Task: estimate the transition-state theory on CCSD(T)//PBE0-D3(BJ) result for the gas-phase reaction Si(OMe)3(OEt) → SiH(OMe)3 + MeCHO (remark: not checked against measurements).
Answer: log10 of the high-pressure-limit unimolecular rate constant k∞ in s⁻¹ at 200 °C -22.0, log10 of the high-pressure-limit unimolecular rate constant k∞ in s⁻¹ at 300 °C -15.8 and log10 of the high-pressure-limit unimolecular rate constant k∞ in s⁻¹ at 400 °C -11.5

Q: What does B2GP-PLYP-D3(BJ)//ωB97X-D3(BJ) give for gaseous VO(OH)3 (name: trihydroxooxovanadium) (remark: not checked against measurements; spin-contaminated)?
A: The IP_vert is 11.62 eV.